Crystal	Space group	Method	Result
Mg2AlSi2	P4/mbm	DFT (r2SCAN)	G-modulus 28.2 GPa; elastic modulus (E) 75.2 GPa; Poisson's ratio 0.33; D_calc 2.45 g/cc; bulk modulus −V(∂P/∂V) 72.7 GPa; elastic anisotropy index Aᵁ 2.6
Sr₃Mg₃Ag₈	Immm	DFT (r2SCAN)	Bader partial charge averaged over Sr sites 1.38 e; Bader partial charge averaged over Mg sites 1.21 e; Bader partial charge averaged over Ag sites -0.97 e
SrIr₂InSn	P4/nmm	DFT (r2SCAN)	electronic density of states N(EF) with SO coupling 0.41 per eV per atom
CaMgGe	Pnma	DFT (r2SCAN)	electron m* (∥ c) 0.36 m_0; electron effective mass along the b axis 0.50 m_0; electron effective mass along the a axis 1.6 m_0